Simulation summary

MACE-MPA-0 (machine-learned potential) run on Ti₈Ta₄Co₃Ni (I4/mmm) finished: volume = 15.4 Å³/atom
DFT (r2SCAN) run on CsRbPdSe2 (Imm2), (100) surface, 11.5 Å film finished: mean distance to the nearest neighbour = 2.829 Å, distance between the film's outermost nuclei = 10.54 Å, shortest distance between two atoms = 2.362 Å
DFT-PBEsol run on PdAl₄Si (R3̄m), Zn at the Al position (4-fold site), 1 out of 16 (remark: doubtful) finished: density of states within about 0.4 eV of the Fermi level = 0.343 states/eV per atom
DFT (r2SCAN) run on Pd₂Se₃, atomically thin sheet finished: ionization potential = 4.98 eV
DFT-PBEsol run on Cu₂ZnSiSe₂Te₂ (C2), In at the Zn position, 16.7% In doping finished: computed gap between filled and empty levels = 0.000 eV
PBEsol+DMFT run on Mo₃VTe₈ (Pmm2) finished: largest lasting moment of a d shell in the paramagnet = 0.581 μB, largest instantaneous moment of a d shell = 1.970 μB
r²SCAN+rVV10 run on Ba₄Ni (Fdd2), neutral interstitial Ba, 30-atom supercell finished: density of states within about 0.4 eV of the Fermi level = 1.028 states/eV per atom
DFT-PBEsol run on SrTiNiAs2 (I-4m2), (100) surface, 7.9 Å film finished: surface energy = 1.18 J/m2
MACE-MPA-0 (machine-learned potential) run on FePd₃Au (C2/c) finished: formation energy = -0.08 eV/atom
hybrid DFT (HSE06) run on Ga₂Al₃As₅ (Cm) finished: shortest distance between two atoms = 2.458 Å
DFT (r2SCAN) run on GaPb₇S₄Te₄ (Cm), two dopants in close proximity (remark: doubtful: it includes the strain energy of another functional's geometry) finished: interaction energy of the pair (negative for attraction) = -0.359 eV
DFT-PBEsol run on CeAgPb(101̄0) surface (P6₃mc), 8.4 Å thick layer finished: magnetic moment = 0.30 μB/atom